First-principles data

Co$_{5}$Ir$_{2}$Ru$_{3}$ (No. 156)
functional: SevenNet-0 (machine-learned potential)
elastic constant C44: 28.36 GPa
Poisson's ratio (Hill average): 0.417

SnGe2Si5 (P-42m)
functional: GGA-PBEsol
elastic constant C44: 61.72 GPa
Poisson's ratio (Hill average): 0.232
Vickers hardness (empirical estimate): 7.667 GPa
longitudinal speed of sound in a polycrystal: 6.212 km/s
transverse speed of sound in a polycrystal: 3.670 km/s
elastic Debye temperature: 430.3 K

InCs$_{2}$Br$_{5}$ (No. 107)
functional: r²SCAN
elastic constant C44: 5.22 GPa
Poisson's ratio (Hill average): 0.316
longitudinal speed of sound in a polycrystal: 2.022 km/s
transverse speed of sound in a polycrystal: 1.048 km/s
elastic Debye temperature: 100.4 K

Ba2La2CoTe2O12 (R-3)
functional: MACE-MPA-0 (machine-learned potential)
elastic constant C44: 28.50 GPa
Poisson's ratio (Hill average): 0.306
longitudinal speed of sound in a polycrystal: 4.555 km/s
transverse speed of sound in a polycrystal: 2.407 km/s
elastic Debye temperature: 330.7 K

AlPd$_{2}$LaMg (No. 129)
functional: SevenNet-0 (machine-learned potential)
elastic constant C44: 15.96 GPa
Poisson's ratio (Hill average): 0.427
longitudinal speed of sound in a polycrystal: 3.723 km/s
transverse speed of sound in a polycrystal: 1.331 km/s
elastic Debye temperature: 164.0 K

VWZr$_{2}$C$_{4}$ (No. 160)
functional: PET-OMAD-S (machine-learned potential)
elastic constant C44: 201.9 GPa
Poisson's ratio (Hill average): 0.236
longitudinal speed of sound in a polycrystal: 7.537 km/s
transverse speed of sound in a polycrystal: 4.431 km/s
elastic Debye temperature: 658.0 K

Sc3Ir2Zn (P4/mmm)
functional: PET-OMAD-S (machine-learned potential)
elastic constant C44: 82.36 GPa
Poisson's ratio (Hill average): 0.297
longitudinal speed of sound in a polycrystal: 4.571 km/s
transverse speed of sound in a polycrystal: 2.457 km/s
elastic Debye temperature: 319.0 K

tetragonal Cu2CoRuTi4 (P4mm, tetragonal)
functional: PET-OMat-S (machine-learned potential)
elastic constant C44: 73.56 GPa
Poisson's ratio (Hill average): 0.306
longitudinal speed of sound in a polycrystal: 5.774 km/s
transverse speed of sound in a polycrystal: 3.052 km/s
elastic Debye temperature: 419.1 K

CaBaF$_{2}$ (No. 166)
functional: SevenNet-l3i5+D3(BJ) (machine-learned potential)
elastic constant C44: 15.14 GPa
Poisson's ratio (Hill average): 0.411
longitudinal speed of sound in a polycrystal: 3.458 km/s
transverse speed of sound in a polycrystal: 1.346 km/s
elastic Debye temperature: 155.0 K

PbMgP$_{2}$ (No. 122)
functional: PET-OMat-S+D3(BJ) (machine-learned potential)
elastic constant C44: 28.83 GPa
highest zone-centre vibration of the computed cell: 364.4 cm⁻¹
Poisson's ratio (Hill average): 0.334
longitudinal speed of sound in a polycrystal: 4.085 km/s
transverse speed of sound in a polycrystal: 2.039 km/s
elastic Debye temperature: 229.7 K

SrCoNi2 (R-3m)
functional: MACE-MPA-0 (machine-learned potential)
elastic constant C44: 14.83 GPa
Poisson's ratio (Hill average): 0.287
longitudinal speed of sound in a polycrystal: 4.558 km/s
transverse speed of sound in a polycrystal: 2.490 km/s
elastic Debye temperature: 309.1 K

3R-WS2 (R3m)
functional: r2SCAN+D3(BJ)
elastic constant C44: 16.74 GPa
Poisson's ratio (Hill average): 0.217

PdMoHf$_{2}$ (No. 225)
functional: GGA-PBEsol
elastic constant C44: 74.41 GPa
Poisson's ratio (Hill average): 0.309
longitudinal speed of sound in a polycrystal: 4.580 km/s
transverse speed of sound in a polycrystal: 2.406 km/s
elastic Debye temperature: 309.0 K

CuPdBaSi (No. 160)
functional: PET-MAD-S 1.6 (machine-learned potential)
elastic constant C44: 13.24 GPa
Poisson's ratio (Hill average): 0.329

Ga6N5P (R3)
functional: PET-OMat-S+D3(BJ) (machine-learned potential)
elastic constant C44: 76.63 GPa
highest zone-centre vibration of the computed cell: 626.4 cm⁻¹
Poisson's ratio (Hill average): 0.241
Vickers hardness (empirical estimate): 13.85 GPa
longitudinal speed of sound in a polycrystal: 6.910 km/s
transverse speed of sound in a polycrystal: 4.037 km/s

Cu2Au7 (P-31m)
functional: PET-OMAD-S (machine-learned potential)
elastic constant C44: 25.62 GPa
highest zone-centre vibration of the computed cell: 171.9 cm⁻¹
Poisson's ratio (Hill average): 0.430
longitudinal speed of sound in a polycrystal: 3.301 km/s
transverse speed of sound in a polycrystal: 1.156 km/s
elastic Debye temperature: 155.6 K

Zn$_{2}$Hg$_{2}$CdSe$_{5}$ (No. 119)
functional: PET-OMat-S (machine-learned potential)
elastic constant C44: 26.14 GPa
Poisson's ratio (Hill average): 0.325
longitudinal speed of sound in a polycrystal: 3.394 km/s
transverse speed of sound in a polycrystal: 1.727 km/s
elastic Debye temperature: 190.6 K

MoO3 (P4/nmm)
functional: PET-OMat-S (machine-learned potential)
elastic constant C44: 38.46 GPa
Poisson's ratio (Hill average): 0.207
longitudinal speed of sound in a polycrystal: 6.360 km/s
transverse speed of sound in a polycrystal: 3.867 km/s
elastic Debye temperature: 520.5 K
measured: MoO3 (Pnma): Debye temperature = 340 K (calorimetric, specific heat)

InCuLu (No. 189)
functional: MACE-MPA-0 (machine-learned potential)
remark: doubtful: the cell is unstable against strain in DFT
elastic constant C44: 57.44 GPa
Poisson's ratio (Hill average): 0.311
longitudinal speed of sound in a polycrystal: 3.631 km/s
transverse speed of sound in a polycrystal: 1.903 km/s
elastic Debye temperature: 232.2 K

LaAuZn2In (I-4m2)
functional: SevenNet-l3i5 (machine-learned potential)
elastic constant C44: 23.58 GPa
Poisson's ratio (Hill average): 0.385
longitudinal speed of sound in a polycrystal: 3.259 km/s
transverse speed of sound in a polycrystal: 1.407 km/s
elastic Debye temperature: 169.5 K

stannite GaCuZn$_{2}$Se$_{4}$
functional: PET-OMAD-S (machine-learned potential)
elastic constant C44: 38.75 GPa
Poisson's ratio (Hill average): 0.311
longitudinal speed of sound in a polycrystal: 4.308 km/s
transverse speed of sound in a polycrystal: 2.256 km/s
elastic Debye temperature: 268.5 K

Sc$_{5}$P$_{4}$O (No. 79)
functional: MACE-MPA-0 (machine-learned potential)
elastic constant C44: 55.60 GPa
Poisson's ratio (Hill average): 0.178

Sc2CF2 MXene (P-3m1)
functional: GGA-PBEsol
elastic constant C44: 27.71 GPa
Poisson's ratio (Hill average): 0.174
longitudinal speed of sound in a polycrystal: 5.477 km/s
transverse speed of sound in a polycrystal: 3.440 km/s
elastic Debye temperature: 481.9 K

Hf4TeS3H4Br4 (R3m)
functional: PET-OMat-S+D3(BJ) (machine-learned potential)
elastic constant C44: 3.30 GPa
highest zone-centre vibration of the computed cell: 1389 cm⁻¹
energy of mixing from HfSHBr and HfTeHBr in the R3m structure: 4.471 meV/atom
Poisson's ratio (Hill average): 0.291